Calculated properties

Compound & Symmetry & Case & Theory & Remark & Result \\
\hline
amorphous multicomponent oxide with In, Ga and Zn cations in a mole ratio of 3:2:1 & - & Ga atom (bonded to 4 O; 2.65 Å from the defect) at an O vacancy (charge +2; the missing O was bonded to 1 In, 2 Ga and 1 Zn; nearest metals In at 2.3 Å, Zn at 2.4 Å, Ga at 2.6 Å, Ga at 2.7 Å and Ga at 3.1 Å) & HSE06 on r2SCAN geometries & such values missed their lab check; a learned potential made the glass & ⁷¹Ga quadrupole coupling constant (C_Q) -22.4 MHz \\
gas-phase reaction Mo(CO)5(NMe3) → Mo(CO)4(NMe3) + CO & - & - & a collision-limit estimate on r2SCAN-D4//PBE0-D3(BJ) & not checked against measurements & common logarithm of an upper bound on the high-pressure-limit rate constant in s⁻¹ at 200 °C 0.7 \\
H2 adsorbed on the Si-terminated (011) surface of MnP-type RhSi (axes b < a < c) with 8.8 Cl per nm² adsorbed beforehand & - & slab area 1.58 × 10⁻¹⁴ cm² per cell & r2SCAN+rVV10//rev-vdW-DF2 & the same calculation in rev-vdW-DF2 missed its lab check on clean surfaces & adsorption energy (negative values indicate binding) -0.22 eV \\
rutile TiO2 & P42/mnm & Re on Ti's site, charge +3 & r²SCAN & such values missed their lab check, which had only other elements & mean initial-state Ti 2p binding energy shift of 2 atoms at 3.1 Å from the defect centre, relative to the pristine crystal 0.04 eV; initial-state Ti 2p core-level shift ΔEB with respect to the perfect crystal for the atom at 3.7 Å from the defect centre -0.11 eV \\
quartz (silica) & No. 154 & complex of a S dopant on an O site and a Si vacancy (S_O–V_Si), charge -1, spin 1/2, about C1 symmetry, nucleus: O with 1 Si at 1.58 Å, 2.22 Å from the atom with the most spin & DD-PBE0 on HSE06 geometries & this charge is never the stable one & isotropic ¹⁷O hyperfine constant A_iso -153 MHz; anisotropic ¹⁷O hyperfine coupling constant b (A∥ = a + 2b) -47.6 MHz; e²qQ/h for ¹⁷O -5.23 MHz; Voronoi atomic spin population ρ 0.291 electrons \\
gaseous Cr(CO)5 & - & name: pentacarbonylchromium & G0W0@ωB97X-D3(BJ)//ωB97X-D3(BJ) & not checked against measurements & vertical ionization energy from occupied level 13 (counted from the HOMO, degenerate levels as one) 19.6 eV; vertical ionization energy from occupied level 14 (counted from the HOMO, degenerate levels as one) 34.2 eV; vertical ionization energy from occupied level 15 (counted from the HOMO, degenerate levels as one) 34.9 eV \\
step Mo((CH3)3CN)2(N(CH3)2)2* ⟶ Mo((CH3)3CN)2(CH3NCH2)(N(CH3)2)* + H* over Mo(321) bearing 9.0 × 10¹⁴ NH cm⁻² & - & slab area 1.67 × 10⁻¹⁴ cm² per cell & RPBE//rev-vdW-DF2 & the layer rearranges into a higher form than its reference, and a lower one may exist; it may split as it lands; the search may have missed a lower arrangement of the layer; the reactant is unbound in this method, so this means little & forward activation barrier from the adsorbed reactant 0.54 eV \\
elementary step TaBr* → Ta* + Br* on the Al-terminated Al3Ta(110) surface bearing 6.5 pre-adsorbed Al per nm² & - & slab area 1.4 × 10⁻¹⁴ cm² per cell & RPBE//rev-vdW-DF2 & this method puts whole depositions too far uphill; an adsorbed state may be short-lived & reaction energy relative to isolated adsorbed species, without coadsorbate interactions 0.90 eV \\